DFT results

HISS run on Cu3Ir2 (R-3m) finished: density of states within about 0.2 eV of the Fermi energy = 0.384 states/eV per atom
TM run on GeTi2 (P4/nmm) finished: density of states within about 0.2 eV of the Fermi energy = 0.894 states/eV per atom
MACE-MPA-0 (machine-learned potential) run on ordered Ga0.2Al0.8P0.4As0.6 (Imm2), neutral aluminum monovacancy (V_Al) (site 2 of 4), 30-atom cell, from the pure elements finished: E_f = 3.75 eV
r2SCAN+SOC run on RuTa2 (P-3m1), gold substitutional on ruthenium (Au_Ru), 1 in 12 (remark: doubtful: it includes the strain energy of another functional's geometry) finished: substitutional energy = 1.81 eV